compound; space group; theory; bulk modulus K [GPa]
SmCrTeO6; P-31c, #163; r²SCAN+U; 158
intermetallic Ti2CrRh; P4/mmm, #123; r2SCAN; 167